CaGa4O7 (space group C2/c), W substituting for Ca, 1 in 4 / DFT (PBEsol) (remark: doubtful: the moment doesn't fit the electron count, so bands are partly filled on this k-mesh) / net spin moment of the cell 2.936 μB / largest spin moment on one atom 1.461 μB
Hg4Zn2Se3Te3 (space group Pm), Sb substituting for Te (next to 4 Hg), 1 in 6 / HSE06 hybrid DFT (remark: doubtful) / net spin moment of the cell 0.001 μB / largest spin moment on one atom 0.001 μB
sinoite (Si₂N₂O), vanadium-on-silicon substitution, 1-in-16 replacement / TPSS / net spin moment of the cell 1 μB / largest spin moment on one atom 0.916 μB
Al4 N5 Sc1 (space group I-4m2), erbium-on-scandium substitution, 1-in-5 replacement / DFT (PBEsol) / net spin moment of the cell 3 μB / largest spin moment on one atom 2.851 μB
Ruddlesden-Popper Sr₂TiO₄ (space group I4/mmm), ruthenium-on-titanium substitution, 1-in-5 replacement / MS0 / net spin moment of the cell 2 μB / largest spin moment on one atom 1.425 μB
Cu2FeSiS4 (space group Pmn21), B substituting for Si, 1 in 4 / r2SCAN meta-GGA (remark: doubtful: the moment doesn't fit the electron count, so bands are partly filled on this k-mesh) / net spin moment of the cell 16.75 μB / largest spin moment on one atom 3.400 μB
Ca1 Cl6 In2 Pb1 (space group R3), neutral interstitial indium, calculated in a cell of 30 atoms / DFT-LDA (remark: doubtful) / net spin moment of the cell 0.334 μB / largest spin moment on one atom 0.116 μB
SrMg2H6 (space group P4/mmm), Au substituting for Mg, 1 in 8 / SCAN / net spin moment of the cell 1 μB / largest spin moment on one atom 0.281 μB
Sr2TaN3 (space group C2/c), Se substituting for N (site 1 of 4), 1 in 12 / DFT-LDA (remark: doubtful) / net spin moment of the cell 0.388 μB / largest spin moment on one atom 0.029 μB
MnCrF5 (space group C2/c), Cd substituting for Cr, 25% Cd / r2SCAN meta-GGA / net spin moment of the cell 28 μB / largest spin moment on one atom 4.215 μB
Hg10SSeTe8 (space group P1), Bi substituting for Te (site 7 of 8), 1 in 16 / r2SCAN meta-GGA (remark: doubtful: the moment doesn't fit the electron count, so bands are partly filled on this k-mesh) / net spin moment of the cell 0.556 μB / largest spin moment on one atom 0.123 μB
Hf1 S3 Se5 Sn3 (space group P3m1), chlorine-on-sulfur substitution (site 3 of 3), 1-in-9 replacement / rVV10 (remark: doubtful) / net spin moment of the cell 0.161 μB / largest spin moment on one atom 0.016 μB
6H-SiC (space group P6₃mc), molybdenum-on-silicon substitution (site 1 of 3), 4.17% Mo-doped / r²SCAN+rVV10 / net spin moment of the cell 2 μB / largest spin moment on one atom 1.084 μB
Pt2SSe2Te (space group P21), P substituting for Se (next to 2 Pt and 1 Te), 6.25% P / r²SCAN-L / net spin moment of the cell 1 μB / largest spin moment on one atom 0.177 μB
scheelite LuVO₄, dysprosium-on-lutetium substitution, 1-in-4 replacement / DFT (PBEsol) / net spin moment of the cell 5 μB / largest spin moment on one atom 4.873 μB
Sb4O5Br2 (space group P21/c), neutral Br vacancy, 44-atom cell / DFT (PBEsol) (remark: doubtful: the cell isn't fully relaxed) / net spin moment of the cell 1 μB / largest spin moment on one atom 0.098 μB